Compound & Space group & Method & Result \\
\hline
C24H36N2O6S2 & P-1 & r²SCAN+rVV10 shifted to the HSE06 gap & principal refractive index at 589 nm (29° from b) 1.58; principal refractive index at 589 nm (28° from a) 1.84; principal index of refraction at λ = 589 nm with vibration direction 11° from c 2.09 \\
trigonal TiULaO$_{6}$ & No. 163 & r²SCAN+U & ΔE to next VB (same spin) 0.00 eV; absolute energy difference between the majority- and minority-spin VBMs 1.20 eV \\
monoclinic Rb$_{2}$H$_{2}$Te & No. 15 & r²SCAN+SOC & valence-band spin splitting 0.00 meV; VB spin-splitting coefficient α 0.00 eV Å; spin-splitting energy ΔE (CB) 0.00 meV; k-linear conduction-band spin-splitting coefficient 0.00 eV Å \\
trigonal Bi$_{3}$SBr$_{7}$ & No. 156 & r²SCAN+rVV10 & absolute value of eQV_zz/h at the sulfur nucleus 3.96 MHz; frequency of the uppermost S NQR line 1.98 MHz \\
tetragonal Pt$_{3}$SrAs & No. 99 & DFT-r2SCAN & volume-normalised absorption cross-section of a small spherical particle in water over 400–700 nm 20 μm²/μm³; volume-normalised absorption cross-section of a small spherical particle in water over 700–1350 nm 4.5 μm²/μm³ \\
monoclinic V$_{2}$MnS$_{6}$ & No. 12 & r²SCAN+rVV10 & compression modulus 43 GPa \\
Zr & P63/mmc & DFT-r2SCAN & shortest Zr–Zr distance 3.20 Å \\
monoclinic V$_{2}$Cl$_{3}$F & No. 12 & r²SCAN+U+rVV10 & hole effective mass along b 3.3 m_0 \\
orthorhombic CuCsF$_{5}$ & No. 71 & DFT-HSE06 & max abs(m) in Cu atomic spheres 0.57 Bohr magnetons \\
hexagonal In$_{2}$Pt$_{4}$HfSc & No. 187 & DFT-r2SCAN & bare Drude plasma energy 4.52 eV; lowest bare plasma energy over all polarisations 3.48 eV; first (lowest) plasmon energy 12.52 eV; solar absorptance α$_{s}$ (opaque) 47 %; VLT (10 nm film) 38 %; hyperbolic window width 0.00 eV \\
tetragonal Au$_{2}$Ag & No. 141 & DFT-r2SCAN & Re ε$_{r}$ at 633 nm wavelength -14; imaginary part of the relative permittivity at 633 nm 2.1 \\
Sr4MgAg & P21/m & DFT-r2SCAN & average net Bader charge per Sr atom 1.04 e; average net Bader charge per Mg atom -2.05 e; average net Bader charge per Ag atom -2.10 e \\